DFT results

* clean Si(001)-(2×1) with a top layer of As, reaction Bi (adatom) + As (top layer) → Bi (top layer) + As (adatom) (incorporation of an adatom), 2.36 nm² cell: HSE06-D3(BJ)//r2SCAN+rVV10 (remark: not checked against measurements) energy of incorporation, negative when favorable 0.56 eV
* clean GaSb(110) surface, reaction Te (adatom) + Sb (top layer) → Te (top layer) + Sb (adatom) (incorporation of an adatom), 1.58 nm² cell: HSE06-D3(BJ)//r2SCAN+rVV10 (remark: not checked against measurements) energy of incorporation, negative when favorable -0.27 eV